DFT results

[r²SCAN] Y3Mg3CuAuZn (P-6): field gradient Vzz (Cu) = 0.66 ×10²¹ V/m², field gradient's asymmetry (Cu) = 0.00, quadrupole coupling size (Cu) = 3.49 MHz, highest NQR line (Cu) = 1.74 MHz, field gradient Vzz (Zn) = 1.13 ×10²¹ V/m², field gradient's asymmetry (Zn) = 0.00
[r²SCAN+U] BaGdNiFeO₅ (P4mm, tetragonal): field gradient Vzz (Fe) = 1.55 ×10²¹ V/m², field gradient's asymmetry (Fe) = 0.02
[r²SCAN] Zr₄Ge₃Si (Pm, monoclinic): field gradient Vzz (Si) = -2.55 ×10²¹ V/m², field gradient's asymmetry (Si) = 0.31
[r²SCAN+rVV10] CeAg2Br8 (C2/m): field gradient Vzz (Ag) = 9.89 ×10²¹ V/m², field gradient's asymmetry (Ag) = 0.33, field gradient Vzz (Ce) = -6.92 ×10²¹ V/m², field gradient's asymmetry (Ce) = 0.58
[r²SCAN] Ti₂Mn₃Al (P4/mmm, tetragonal): field gradient Vzz (Ti) = 1.88 ×10²¹ V/m², field gradient's asymmetry (Ti) = 0.00, quadrupole coupling size (Ti) = 11.2 MHz, highest NQR line (Ti) = 2.40 MHz, field gradient Vzz (Al) = -1.54 ×10²¹ V/m², field gradient's asymmetry (Al) = 0.00
[r²SCAN] YPd6P4 (P-6m2): field gradient Vzz (Y) = -3.75 ×10²¹ V/m², field gradient's asymmetry (Y) = 0.00
[r²SCAN] Sc₂IrPt (P4/mmm, tetragonal): field gradient Vzz (Sc) = -0.63 ×10²¹ V/m², field gradient's asymmetry (Sc) = 0.00, quadrupole coupling size (Sc) = 3.35 MHz, highest NQR line (Sc) = 0.717 MHz
[r²SCAN] LaSc2NiRh2Sn3 (Amm2): field gradient Vzz (Rh) = 15.3 ×10²¹ V/m², field gradient's asymmetry (Rh) = 0.15
[r²SCAN+rVV10] K₂SeCl₄ (I4/mmm, tetragonal): field gradient Vzz (K) = -0.119 ×10²¹ V/m², field gradient's asymmetry (K) = 0.00, quadrupole coupling size (K) = 0.174 MHz, highest NQR line (K) = 0.087 MHz, field gradient Vzz (Se) = -109 ×10²¹ V/m², field gradient's asymmetry (Se) = 0.00
[r²SCAN] RhAuAl2 (Amm2): field gradient Vzz (Rh) = -4.42 ×10²¹ V/m², field gradient's asymmetry (Rh) = 0.63
[r²SCAN] Mn₄GaSnC₂ (P6̄m2, hexagonal): field gradient Vzz (C) = 0.46 ×10²¹ V/m², field gradient's asymmetry (C) = 0.00
[r²SCAN] YMnCo (Imma, orthorhombic): field gradient Vzz (Y) = -0.67 ×10²¹ V/m², field gradient's asymmetry (Y) = 0.94, field gradient Vzz (Mn) = -6.49 ×10²¹ V/m², field gradient's asymmetry (Mn) = 0.14, quadrupole coupling size (Mn) = 51.8 MHz, highest NQR line (Mn) = 15.5 MHz
[r²SCAN] Y4CuTe (Pnma): field gradient Vzz (Cu) = 3.02 ×10²¹ V/m², field gradient's asymmetry (Cu) = 0.44, quadrupole coupling size (Cu) = 16.1 MHz, highest NQR line (Cu) = 8.28 MHz, field gradient Vzz (Te) = -10.5 ×10²¹ V/m², field gradient's asymmetry (Te) = 0.54
[r²SCAN] Ca8PtZn2 (Cm): field gradient Vzz (Zn) = 2.26 ×10²¹ V/m², field gradient's asymmetry (Zn) = 0.68, quadrupole coupling size (Zn) = 6.66 MHz, highest NQR line (Zn) = 1.86 MHz
[r²SCAN] NaTaN2 (R-3m): field gradient Vzz (Na) = -1.02 ×10²¹ V/m², field gradient's asymmetry (Na) = 0.00, quadrupole coupling size (Na) = 2.57 MHz, highest NQR line (Na) = 1.29 MHz, field gradient Vzz (Ta) = 7.27 ×10²¹ V/m², field gradient's asymmetry (Ta) = 0.00
[r²SCAN] BaCaCuSi3 (Fmmm): field gradient Vzz (Ba) = 6.45 ×10²¹ V/m², field gradient's asymmetry (Ba) = 0.63, quadrupole coupling size (Ba) = 36.8 MHz, highest NQR line (Ba) = 19.6 MHz, field gradient Vzz (Ca) = 0.48 ×10²¹ V/m², field gradient's asymmetry (Ca) = 0.11
[r²SCAN] Ba₂NiRh₃Sn₄ (P4̄m2, tetragonal): field gradient Vzz (Ba) = 1.86 ×10²¹ V/m², field gradient's asymmetry (Ba) = 0.10, quadrupole coupling size (Ba) = 10.6 MHz, highest NQR line (Ba) = 5.33 MHz, field gradient Vzz (Ni) = 0.99 ×10²¹ V/m², field gradient's asymmetry (Ni) = 0.00
[r²SCAN] LaHfPd₄Al₂ (P6̄m2, hexagonal): field gradient Vzz (La) = -14.0 ×10²¹ V/m², field gradient's asymmetry (La) = 0.00, quadrupole coupling size (La) = 69.9 MHz, highest NQR line (La) = 15.0 MHz, field gradient Vzz (Hf) = -15.2 ×10²¹ V/m², field gradient's asymmetry (Hf) = 0.00
[r²SCAN] ScMg₂SnC (P4/mmm, tetragonal): field gradient Vzz (Sc) = -11.2 ×10²¹ V/m², field gradient's asymmetry (Sc) = 0.00, quadrupole coupling size (Sc) = 59.3 MHz, highest NQR line (Sc) = 12.7 MHz, field gradient Vzz (Mg) = -3.91 ×10²¹ V/m², field gradient's asymmetry (Mg) = 0.23
[r²SCAN+U] CaNiH₃BP₂O₁₀ (C2/c, monoclinic): field gradient Vzz (Ca) = -0.92 ×10²¹ V/m², field gradient's asymmetry (Ca) = 0.41, quadrupole coupling size (Ca) = 0.911 MHz, highest NQR line (Ca) = 0.192 MHz, field gradient Vzz (Ni) = 1.01 ×10²¹ V/m², field gradient's asymmetry (Ni) = 0.45
[r²SCAN] NiIr3 (I4/mmm): field gradient Vzz (Ni) = -1.81 ×10²¹ V/m², field gradient's asymmetry (Ni) = 0.00, quadrupole coupling size (Ni) = 7.09 MHz, highest NQR line (Ni) = 3.54 MHz
[r²SCAN] Zr₄ZnC₂Sb (P6̄m2, hexagonal): field gradient Vzz (Zn) = -10.8 ×10²¹ V/m², field gradient's asymmetry (Zn) = 0.00, quadrupole coupling size (Zn) = 31.7 MHz, highest NQR line (Zn) = 9.52 MHz, field gradient Vzz (C) = 0.08 ×10²¹ V/m², field gradient's asymmetry (C) = 0.00
[r²SCAN] LaYIn (I4mm, tetragonal): field gradient Vzz (Y) = 4.23 ×10²¹ V/m², field gradient's asymmetry (Y) = 0.00, field gradient Vzz (In) = -6.19 ×10²¹ V/m², field gradient's asymmetry (In) = 0.00, quadrupole coupling size (In) = 116 MHz, highest NQR line (In) = 19.3 MHz
[r²SCAN+rVV10] BaAs (C2/m, monoclinic): field gradient Vzz (Ba) = 6.39 ×10²¹ V/m², field gradient's asymmetry (Ba) = 0.32, quadrupole coupling size (Ba) = 36.5 MHz, highest NQR line (Ba) = 18.5 MHz, field gradient Vzz (As) = 29.0 ×10²¹ V/m², field gradient's asymmetry (As) = 0.02
[r²SCAN] NaCd2AlO4 (I-42m): field gradient Vzz (Al) = 0.62 ×10²¹ V/m², field gradient's asymmetry (Al) = 0.00, quadrupole coupling size (Al) = 2.19 MHz, highest NQR line (Al) = 0.657 MHz, field gradient Vzz (O) = -3.96 ×10²¹ V/m², field gradient's asymmetry (O) = 0.50
[r²SCAN] MgNb₂Co₃Bi₃ (Cc, monoclinic): field gradient Vzz (Mg) = -0.35 ×10²¹ V/m², field gradient's asymmetry (Mg) = 0.19, quadrupole coupling size (Mg) = 1.67 MHz, highest NQR line (Mg) = 0.496 MHz
[r²SCAN] Rb₂YTe₃O₁₂ (R3̄m, rhombohedral): field gradient Vzz (Rb) = -1.09 ×10²¹ V/m², field gradient's asymmetry (Rb) = 0.00, quadrupole coupling size (Rb) = 3.50 MHz, highest NQR line (Rb) = 1.75 MHz, field gradient Vzz (Y) = -1.83 ×10²¹ V/m², field gradient's asymmetry (Y) = 0.00
[r²SCAN] ScNiAs₂ (P4/nmm, tetragonal): field gradient Vzz (Sc) = -0.82 ×10²¹ V/m², field gradient's asymmetry (Sc) = 0.00, quadrupole coupling size (Sc) = 4.37 MHz, highest NQR line (Sc) = 0.936 MHz, field gradient Vzz (Ni) = 3.05 ×10²¹ V/m², field gradient's asymmetry (Ni) = 0.00
[r²SCAN+rVV10] C₄H₈Cl₃MnN (Cmc2₁, orthorhombic): field gradient Vzz (N) = 1.84 ×10²¹ V/m², field gradient's asymmetry (N) = 0.74, quadrupole coupling size (N) = 0.911 MHz, highest NQR line (N) = 0.853 MHz, field gradient Vzz (Mn) = -1.11 ×10²¹ V/m², field gradient's asymmetry (Mn) = 0.93
[r²SCAN+U] SrCoPaO₅ (C2/c, monoclinic): field gradient Vzz (Sr) = 13.2 ×10²¹ V/m², field gradient's asymmetry (Sr) = 0.37, quadrupole coupling size (Sr) = 97.4 MHz, highest NQR line (Sr) = 16.1 MHz, field gradient Vzz (Co) = 15.2 ×10²¹ V/m², field gradient's asymmetry (Co) = 0.60
[r²SCAN+rVV10] NH₄ReCl₆ (C2/c, monoclinic): field gradient Vzz (N) = -0.16 ×10²¹ V/m², field gradient's asymmetry (N) = 0.90, quadrupole coupling size (N) = 0.080 MHz, highest NQR line (N) = 0.078 MHz, field gradient Vzz (Re) = -10.7 ×10²¹ V/m², field gradient's asymmetry (Re) = 0.82
[r²SCAN+rVV10] Ba₂TeS (P6₃/mmc, hexagonal): field gradient Vzz (Ba) = -0.24 ×10²¹ V/m², field gradient's asymmetry (Ba) = 0.00, quadrupole coupling size (Ba) = 1.36 MHz, highest NQR line (Ba) = 0.681 MHz, field gradient Vzz (Te) = 5.61 ×10²¹ V/m², field gradient's asymmetry (Te) = 0.00